Computed values

| crystal | space group | case | functional | VBM depth below vacuum [eV] |
|---|---|---|---|---|
| Tl2PtCl4Br2 | I4/mmm | (101) surface, 22.8 Å film | DFT-PBEsol | 6.52 |